Computed values

formula  symmetry  functional  bulk elastic modulus [GPa]
ZnInAsTe  I2₁2₁2₁, No. 24  r2SCAN+rVV10  55
ordered Sn₀.₂₅Si₀.₇₅  P4̄m2, No. 115  r2SCAN+rVV10  80
ZnPdF6  R-3  r²SCAN  42
Ta₂Sb₄O₁₁  P1̄, No. 2  r²SCAN  57